Simulation summary

Formula  Symmetry  Method  Shear modulus [GPa]  Young's modulus [GPa]  Poisson ratio  Density [g/cm³]  Hydrostatic bulk modulus [GPa]  Universal anisotropy index  measured
Y2Ni4InGe3  P-4m2  r2SCAN meta-GGA  48.1  128  0.33  7.49  127  0.28  -
MgZnGa5  P4/mmm  r2SCAN meta-GGA  10.1  28.6  0.42  5.78  59.7  4.2  -
CeScSi-type TbTiGe  -  r2SCAN meta-GGA  58.6  145  0.23  7.28  90.4  0.51  -
Tl10Hg3Cl16  I4/m  r²SCAN+rVV10  7.7  20.9  0.35  6.53  22.6  0.17  -
β-gallium(III) oxide  -  r2SCAN meta-GGA  79.6  208  0.31  5.93  181  0.90  shear modulus = 88 GPa (β, single crystal), Young's modulus = 261 GPa (β, single crystal, nanomechanical resonators), Poisson's ratio = 0.295 (β, single crystal), density = 5.88 g/cm³ (beta), bulk modulus = 202 GPa (β)
SrLa4Te5  I4/mmm  r²SCAN+rVV10  24.8  64.7  0.30  6.22  55.2  4.5  -
Heusler Fe2CrAl  -  r2SCAN meta-GGA  82.5  205  0.24  6.57  132  1.1  -
BaMg11Pd  C2/m  r2SCAN meta-GGA  18.3  47.4  0.30  2.72  38.5  1.8  -
C10H11NO3S  P-1  r²SCAN+rVV10  7.0  18.0  0.28  1.56  13.0  1.5  -
lithium tantalate  P2_13  r2SCAN meta-GGA  61.8  160  0.29  7.34  129  0.02  LiTaO3 (R3c): Young's modulus = 200 GPa (approximate value), density = 7450 kg/m³, or 7.45 g/cm³ (single crystal, trigonal 3m), bulk modulus = 125.9 GPa (single crystal, 298 K, constant E, Reuss value from measured single-crystal elastic constants); LiTaO3 (trigonal, R3c): shear modulus = 92.02 GPa (298 K, Hill average of single-crystal elastic constants), Poisson's ratio = 0.207 (298 K, Hill average of measured adiabatic single-crystal elastic constants)
barium bromophosphate  P6_3/m  r2SCAN meta-GGA  30.9  79.9  0.29  4.87  63.9  0.08  -
Ni2FeTi3(PO4)6  R3  r²SCAN+U  58.1  153  0.32  3.41  138  0.10  -
NbW2MoB4  Amm2  r2SCAN meta-GGA  210  519  0.24  11.8  328  0.14  -
rutile zinc difluoride  P4_2/mnm  r2SCAN meta-GGA  37.6  102  0.36  4.96  115  2.0  shear modulus = 39.4 GPa, Poisson's ratio = 0.334 (rutile, 296 K, Hill average from single-crystal elastic constants, ultrasonic pulse), density = 4.95 g/cm³ (298 K), bulk modulus = 109.57 GPa (rutile, 298 K, isothermal, Hill average of single-crystal constants, ultrasonic pulse)
Cu3ZnV4O14  P1  r2SCAN meta-GGA  30.4  80.0  0.32  3.89  60.2  2.2  -
Ca2Cu2HfS5  C2/m  r2SCAN meta-GGA  32.7  84.0  0.28  4.70  62.1  0.98  -
Ba2AuAs  Fm-3m  r²SCAN+rVV10  24.2  60.8  0.26  7.31  41.8  0.19  -
cubic BaPtAs  -  r²SCAN+rVV10  24.9  67.7  0.36  8.88  80.7  0.61  -
BaRu2Sn2B  P4/mmm  r2SCAN meta-GGA  57.8  138  0.19  7.93  52.1  3.0  -
Sc4Pt2Ga  R-3m  r2SCAN meta-GGA  39.6  106  0.34  7.67  107  0.25  -
Mg3Ni2Pd  P4/mmm  r2SCAN meta-GGA  47.2  122  0.29  5.70  98.6  1.7  -
MnRhSi  Pnma  r2SCAN meta-GGA  76.6  197  0.29  7.40  147  0.56  -
Ca6Ag2N  P21/c  r2SCAN meta-GGA  14.0  36.6  0.30  3.07  30.8  0.80  -
Sc5Al2Bi  I4/mcm  r2SCAN meta-GGA  44.3  109  0.24  4.52  68.9  1.2  -
PbBi4Te7  P-3m1  r²SCAN+rVV10  19.4  48.3  0.24  7.69  29.6  1.8  density = 7.91 g/cm³ (trigonal, X-ray density)
Ba3Ga2Ge2  Immm  r2SCAN meta-GGA  24.0  59.0  0.23  5.29  36.4  0.51  -
GeNTe  Cm  r²SCAN+rVV10  8.3  20.7  0.24  4.01  9.0  7.6  -
ScHfCo2Al4  Amm2  r2SCAN meta-GGA  71.5  182  0.27  6.03  131  0.84  -
C3H10CdNO7P  Cc  r²SCAN+rVV10  15.4  40.5  0.32  2.64  35.7  1.5  -
Cs2Sn(NH2)6  P-3  r²SCAN+rVV10  10.5  26.3  0.25  3.52  17.8  0.13  -
MgRh5Al4  P4/mmm  r2SCAN meta-GGA  113  283  0.25  7.97  190  0.00  -
ReAl6  Cmcm  r2SCAN meta-GGA  79.0  195  0.23  5.15  122  0.13  density = 5.1 g/cm³ (X-ray)